DFT results

Calculations on monoclinic CH₅NO₂ in Pc, No. 7 (pressurized to 1 GPa) with r2SCAN+D3(BJ)-ATM yield a cell volume per atom of 8.0 Å³ per atom.
Calculations on cubic Co₂AlSi in Fm3̄m, No. 225 (ε_biax = +0.8% in the (110) plane) with PBEsol (remark: without LO-TO splitting) yield a highest phonon wavenumber at q = 0 (without LO–TO splitting) of 373 cm-1.
With rVV10, we obtain for monoclinic ordered MoSe₁.₇₅S₀.₂₅ in Cm, No. 8 (lattice fixed to that of Zr₄Se₇S) a total magnetic moment per atom of 0.01 μB per atom.
Calculations on rhombohedral ordered CdS₀.₈Se₀.₂ in R3m, No. 160 with PBEsol+D3 yield a calculated direct band gap of 0.875 eV.